Computed values

Within DFT-r2SCAN, CoNi in Cm, no. 8 is found to have a ħω_p of 6.55 eV, a Fermi velocity v<sub>F</sub> (rms) of 4.55 ×10⁵ m/s, a ρλ of 7.45 ×10⁻¹⁶ Ω m², a min. plasma freq. of 6.07 eV, a highest plasma frequency ω<sub>p</sub> in any direction of 7.34 eV and a ρλ along the most favorable axis of 5.56 ×10⁻¹⁶ Ω m². Within DFT-r2SCAN, RuRh<sub>5</sub> in Cmmm, no. 65 is found to have a ħω_p of 7.64 eV, a Fermi velocity v<sub>F</sub> (rms) of 5.36 ×10⁵ m/s, a ρλ of 4.82 ×10⁻¹⁶ Ω m², a min. plasma freq. of 6.48 eV, a highest plasma frequency ω<sub>p</sub> in any direction of 8.48 eV and a ρλ along the most favorable axis of 4.03 ×10⁻¹⁶ Ω m². Within r2SCAN+rVV10, La<sub>4</sub>GePSe<sub>2</sub> in P2/m, no. 10 is found to have a ħω_p of 3.26 eV, a Fermi velocity v<sub>F</sub> (rms) of 6.57 ×10⁵ m/s, a ρλ of 30.4 ×10⁻¹⁶ Ω m², a min. plasma freq. of 3.22 eV, a highest plasma frequency ω<sub>p</sub> in any direction of 3.30 eV and a ρλ along the most favorable axis of 29.7 ×10⁻¹⁶ Ω m². Within DFT-r2SCAN, Cu2MnSn in Fm-3m is found to have a ħω_p of 6.40 eV, a Fermi velocity v<sub>F</sub> (rms) of 9.55 ×10⁵ m/s, a ρλ of 12.0 ×10⁻¹⁶ Ω m² and a spin polarisation of the current of 35 %. Within r2SCAN+rVV10, La<sub>6</sub>Sb<sub>2</sub>Te<sub>3</sub>Se in C2/m, no. 12 is found to have a ħω_p of 2.96 eV, a Fermi velocity v<sub>F</sub> (rms) of 4.93 ×10⁵ m/s, a ρλ of 29.0 ×10⁻¹⁶ Ω m², a min. plasma freq. of 2.79 eV, a highest plasma frequency ω<sub>p</sub> in any direction of 3.19 eV and a ρλ along the most favorable axis of 25.4 ×10⁻¹⁶ Ω m². La8BiSb5 in I-4 was studied in r2SCAN+rVV10, where its ħω_p equals 1.83 eV, its Fermi velocity v<sub>F</sub> (rms) equals 1.94 ×10⁵ m/s, its ρλ equals 30.3 ×10⁻¹⁶ Ω m², its min. plasma freq. equals 1.81 eV, its highest plasma frequency ω<sub>p</sub> in any direction equals 1.86 eV and its ρλ along the most favorable axis equals 29.9 ×10⁻¹⁶ Ω m². NbFePt6 in P4/mmm was studied in DFT-r2SCAN, where its ħω_p equals 2.41 eV, its Fermi velocity v<sub>F</sub> (rms) equals 2.68 ×10⁵ m/s, its ρλ equals 25.6 ×10⁻¹⁶ Ω m², its min. plasma freq. equals 2.31 eV, its highest plasma frequency ω<sub>p</sub> in any direction equals 2.61 eV and its ρλ along the most favorable axis equals 21.3 ×10⁻¹⁶ Ω m². Nb<sub>2</sub>Co<sub>2</sub>Al in P4/mbm, no. 127 was studied in DFT-r2SCAN, where its ħω_p equals 2.79 eV, its Fermi velocity v<sub>F</sub> (rms) equals 2.94 ×10⁵ m/s, its ρλ equals 19.6 ×10⁻¹⁶ Ω m², its min. plasma freq. equals 2.62 eV, its highest plasma frequency ω<sub>p</sub> in any direction equals 3.10 eV and its ρλ along the most favorable axis equals 15.5 ×10⁻¹⁶ Ω m². Within DFT-r2SCAN, PdPt<sub>6</sub>Ge in Fmmm, no. 69 is found to have a ħω_p of 4.36 eV, a Fermi velocity v<sub>F</sub> (rms) of 3.02 ×10⁵ m/s, a ρλ of 9.09 ×10⁻¹⁶ Ω m², a min. plasma freq. of 3.68 eV, a highest plasma frequency ω<sub>p</sub> in any direction of 5.24 eV and a ρλ along the most favorable axis of 6.68 ×10⁻¹⁶ Ω m². Within DFT-r2SCAN, Ba<sub>2</sub>CuGa<sub>2</sub> in C2/m, no. 12 is found to have a ħω_p of 2.44 eV, a Fermi velocity v<sub>F</sub> (rms) of 3.26 ×10⁵ m/s, a ρλ of 30.1 ×10⁻¹⁶ Ω m², a min. plasma freq. of 2.21 eV, a highest plasma frequency ω<sub>p</sub> in any direction of 2.79 eV and a ρλ along the most favorable axis of 25.7 ×10⁻¹⁶ Ω m². TiTaCrRh in F-43m, no. 216 was studied in DFT-r2SCAN, where its ħω_p equals 2.93 eV, its Fermi velocity v<sub>F</sub> (rms) equals 4.15 ×10⁵ m/s and its ρλ equals 26.0 ×10⁻¹⁶ Ω m². SrAg2Al5 in Immm was studied in DFT-r2SCAN, where its ħω_p equals 5.31 eV, its Fermi velocity v<sub>F</sub> (rms) equals 9.21 ×10⁵ m/s, its ρλ equals 16.5 ×10⁻¹⁶ Ω m², its min. plasma freq. equals 4.56 eV, its highest plasma frequency ω<sub>p</sub> in any direction equals 6.33 eV and its ρλ along the most favorable axis equals 11.8 ×10⁻¹⁶ Ω m². Within DFT-r2SCAN, Pd<sub>6</sub>AuAl<sub>2</sub> in C2/m, no. 12 is found to have a ħω_p of 5.23 eV, a Fermi velocity v<sub>F</sub> (rms) of 7.03 ×10⁵ m/s, a ρλ of 13.2 ×10⁻¹⁶ Ω m², a min. plasma freq. of 4.36 eV, a highest plasma frequency ω<sub>p</sub> in any direction of 6.09 eV and a ρλ along the most favorable axis of 10.2 ×10⁻¹⁶ Ω m². Within r2SCAN+rVV10, Sn<sub>4</sub>AsTeSe<sub>2</sub> in P2/m, no. 10 is found to have a ħω_p of 4.18 eV, a Fermi velocity v<sub>F</sub> (rms) of 7.60 ×10⁵ m/s, a ρλ of 22.7 ×10⁻¹⁶ Ω m², a min. plasma freq. of 3.84 eV, a highest plasma frequency ω<sub>p</sub> in any direction of 4.37 eV and a ρλ along the most favorable axis of 20.4 ×10⁻¹⁶ Ω m². Within DFT-r2SCAN, CrMnRu<sub>4</sub>Ga<sub>2</sub> in P4/mmm, no. 123 is found to have a ħω_p of 2.55 eV, a Fermi velocity v<sub>F</sub> (rms) of 2.05 ×10⁵ m/s, a ρλ of 18.4 ×10⁻¹⁶ Ω m², a min. plasma freq. of 2.42 eV, a highest plasma frequency ω<sub>p</sub> in any direction of 2.79 eV and a ρλ along the most favorable axis of 16.0 ×10⁻¹⁶ Ω m². Ba<sub>3</sub>CaCu in Pm-3m, no. 221 was studied in DFT-r2SCAN, where its ħω_p equals 2.38 eV, its Fermi velocity v<sub>F</sub> (rms) equals 3.83 ×10⁵ m/s and its ρλ equals 34.8 ×10⁻¹⁶ Ω m².